{"compound": "Na2PtF6 (sodium platinum fluoride)", "space_group": "Fm-3m, No. 225", "method": "vdW-DF2", "enthalpy of formation [eV per atom]": -2.26}
{"compound": "EuCa2Zn2 intermetallic", "space_group": "Cmmm, No. 65", "method": "MACE-MPA-0 (machine-learned potential)", "enthalpy of formation [eV per atom]": -0.20}
{"compound": "La2PdSi3 (lanthanum palladium silicide)", "space_group": "Pmm2, No. 25", "method": "r2SCAN meta-GGA", "enthalpy of formation [eV per atom]": -0.94}
{"compound": "TiNbC2 (titanium niobium carbide)", "space_group": "R3m, No. 160", "method": "r2SCAN meta-GGA", "enthalpy of formation [eV per atom]": -0.66}
{"compound": "HfS3Se7Sn4", "space_group": "P3m1, No. 156", "method": "r2SCAN meta-GGA", "remark": "doubtful: it includes the strain energy of another functional's geometry", "enthalpy of formation [eV per atom]": -0.67}
{"compound": "BGa3In2P6", "space_group": "Pmm2, No. 25", "method": "HSE06 hybrid DFT", "remark": "doubtful: it includes the strain energy of another functional's geometry", "enthalpy of formation [eV per atom]": -0.27}
{"compound": "TaSi (tantalum silicide)", "space_group": "P213, No. 198", "method": "r2SCAN meta-GGA", "enthalpy of formation [eV per atom]": -0.46}
{"compound": "PSi2Ti3Zr3", "space_group": "P-62m, No. 189", "method": "DFT (PBEsol)", "enthalpy of formation [eV per atom]": -1.03}
{"compound": "ordered Cd2NBr0.5I0.5", "space_group": "R-3m, No. 166", "method": "DFT-LDA", "enthalpy of formation [eV per atom]": -0.04}
{"compound": "La2Ni intermetallic", "space_group": "I4/mcm, No. 140", "method": "HSE06 hybrid DFT", "enthalpy of formation [eV per atom]": -0.14}
{"compound": "TiCo4Al3", "space_group": "I4/mmm", "method": "DFT (PBEsol)", "enthalpy of formation [eV per atom]": -0.62}
{"compound": "CaLa2ZrO6 (calcium lanthanum zirconium oxide)", "space_group": "R3, No. 146", "method": "mBEEF", "enthalpy of formation [eV per atom]": -3.69}
{"compound": "ScGa2Zr3N6", "space_group": "C2/m", "method": "DFT (PBEsol)", "enthalpy of formation [eV per atom]": -1.24}
{"compound": "ScZrZnCd intermetallic", "space_group": "I4/mmm, No. 139", "method": "r2SCAN meta-GGA", "enthalpy of formation [eV per atom]": -0.26}
{"compound": "Cs2LiAlH6 (cesium lithium aluminum hydride)", "space_group": "P-3m1, No. 164", "method": "PET-MAD-S 1.6 (machine-learned potential)", "enthalpy of formation [eV per atom]": -0.35}
{"compound": "NaBiSn2O6 (sodium bismuth tin oxide)", "space_group": "R3, No. 146", "method": "r2SCAN+D3(BJ)-ATM", "enthalpy of formation [eV per atom]": -1.75}